First-principles data

Calculations on Na2Rh3O6 in C2/m, no. 12 with DFT (r2SCAN) yield a net moment of 0.09 μB/atom.
With DFT (r2SCAN), we obtain for TlMnRuO6 in P312, no. 149 a net moment of 0.00 μB/atom.
Calculations on NaSr3PtO6 in R-3c, no. 167 with DFT (r2SCAN) yield a net moment of 0.09 μB/atom.
With DFT (r2SCAN), we obtain for Ti2FeGa in P4/mmm, no. 123 a net moment of 0.00 μB/atom.
Calculations on Ti10FeSb5 in I422, no. 97 with DFT (r2SCAN) yield a net moment of 0.00 μB/atom.
With DFT (r2SCAN), we obtain for hcp Sc in P63/mmc a net moment of 0.68 μB/atom.
Calculations on Zr2Co in Immm, no. 71 with DFT (r2SCAN) yield a net moment of 0.00 μB/atom.
Calculations on Rb4Ac3NpTe8 in R-3m, no. 166 with r²SCAN+rVV10 yield a net moment of 0.25 μB/atom.
Calculations on Ag3Pd3IrO8 in C2/m, no. 12 with DFT (r2SCAN) yield a net moment of 0.00 μB/atom.
Calculations on Tl2PaSb2Se6 in C2/m with r²SCAN+rVV10 yield a net moment of 0.00 μB/atom.
With DFT (r2SCAN), we obtain for MgCr2Ir3 in P4/mmm, no. 123 a net moment of 0.00 μB/atom.
With DFT (r2SCAN), we obtain for Hf2ZrPd3 in P4/mmm a net moment of 0.08 μB/atom.